At the r2SCAN level, a Zn atom (bonded to 4 O at 1.91 to 2.09 Å) in amorphous mixed oxide of indium, gallium and zinc in the atomic proportions 2:2:1 (defect-free, quenched sample 3) (remark: such values missed their lab check; a learned potential made the glass) shows a zinc-67 quadrupolar coupling C_Q of 28.5 MHz and an asymmetry η_Q of the quadrupole coupling tensor of 0.53.
According to r2SCAN, HfO₂ [#14] (baddeleyite structure, axes a < b < c, β = 100°, in compression along [001], other stresses relaxed) (remark: past the first instability in r2SCAN) has a compressive Cauchy stress at a compressive strain of 20% of 50.3 GPa, a compressive Cauchy stress at a compressive strain of 22% of 66.0 GPa, a compressive Cauchy stress at a compressive strain of 24% of 83.9 GPa, a compressive Cauchy stress at a compressive strain of 25% of 87.8 GPa and a compressive Cauchy stress at a compressive strain of 25.5% of 89.7 GPa.